Formula  Symmetry  System  Method  Remark  Isotropic part of the ¹⁷O hyperfine tensor [MHz]  Anisotropic part b of the ¹⁷O hyperfine interaction (A∥ = a_iso + 2b) [MHz]
alpha-quartz silica  P3221  H-vacancy pair (H_i–Va_Si), charge -2, spin 1/2, about C1 symmetry, nucleus: O with 2 Si at 1.58 to 1.87 Å, 2.3 Å from the atom with the most spin  r2SCAN on HSE06 geometries  in a test radical the isotropic part was over 25% off the all-electron value  -66.9  -14.1